Within DFT (r2SCAN), a neutral Mn vacancy in CaMn2Ge2 (I4/mmm) (Mn-rich) is found to have a unrelaxed formation energy of 1.52 eV and a change of net moment of 3.9 μB.
Within DFT (r2SCAN), the (010) surface plane of β-B4CaO7 (outermost layer 2 O, subsurface CaB2, from the bulk band edges) is found to have an electron affinity of 0.27 eV.
The (110) surface plane of half-Heusler NiSbZn (outermost layer NiSbZn, subsurface NiSbZn) was studied in DFT (r2SCAN), where its work function equals 4.69 eV.
Within r2SCAN+rVV10 with HSE06 band edges, a Te-on-Se antisite (Te_Se) in monoclinic SeTe2Zn3 (Cc) (in the growth limit that most favours this defect) is found to have a formation energy with Fermi level in mid gap of 0.03 eV.
The (001) surface plane of orthorhombic AsO5V (Pnma) (outermost layer 2 O (out of VO2), subsurface V (out of VO2), O, As, 4 O, As, O, VO2 and VO2, from the bulk band edges) was studied in DFT (r2SCAN), where its ionization potential equals 8.02 eV.
The (100) surface of Sr3Ir4In4 (I-43m) (ending in half a plane of Sr over 2 Ir) was studied in DFT (r2SCAN), where its work function equals 2.51 eV.
Within r2SCAN+rVV10 with HSE06 band edges, Fe replacing W (Fe_W) in 2H-S2W is found to have a unpaired electrons (charge +1) of 1, a unpaired electrons (charge 0) of 2, a unpaired electrons (charge -1) of 3, a unpaired electrons (charge -2) of 4 and a unpaired electrons (charge -3) of 5.
As on Si's site next to interstitial Cl in diamond cubic Si (Fd-3m) was studied in DFT (r2SCAN), where its metastable transition level above valence band (+2/+1) equals 0.32 eV and its metastable transition level above valence band (+1/0) equals 0.15 eV.
Within hybrid DFT (HSE06), the (40-1) surface plane of monoclinic Cl2Nd2O7Ta2 (C2/m) (outermost layer Cl, subsurface O, from the bulk band edges) (remark: 4f levels left out) is found to have an ionization potential of 8.08 eV.
O vacancy in Zr3GeO8 (I-42m) (site 8i at 0.21 0.21 0.41) was studied in DD-RSH-CAM, where its zero phonon line (hole capture at charge -1) equals 5.84 eV, its relaxation energy (hole capture at charge -1) equals 0.88 eV, its mean phonon energy (hole capture at charge -1) equals 66 meV, its lower bound on the Huang Rhys factor (hole capture at charge -1) equals 13.3, its classical barrier to nonradiative capture (hole capture at charge -1) equals 7.02 eV and its emission peak if radiative (hole capture at charge -1) equals 4.96 eV.
The (101) surface plane of tetragonal GeHfV (I4/mmm) (outermost layer a half-occupied layer of Hf, subsurface Ge) was studied in DFT (r2SCAN), where its work function equals 4.00 eV.
Tm on U's site in Tm6UO12 (R-3) was studied in r2SCAN with HSE06 band edges (remark: further charges may be stable), where its unpaired electrons outside 4f shells (charge -1) equals 0.00, its unpaired electrons outside 4f shells (charge -2) equals 1 and its unpaired electrons outside 4f shells (charge -3) equals 0.00.